{"compound": "zinc blende GaN", "method": "PBE+D3(BJ)", "remark": "doubtful: it includes the strain energy of another functional's geometry", "E − E_WZ [meV per atom]": 4.85}
{"compound": "InN", "space_group": "P-6m2", "method": "PET-OMat-S (machine-learned potential)", "E − E_WZ [meV per atom]": 547.7}
{"compound": "AlN", "space_group": "F-43m", "method": "PBE+D3(BJ)", "remark": "doubtful: it includes the strain energy of another functional's geometry", "E − E_WZ [meV per atom]": 20.93}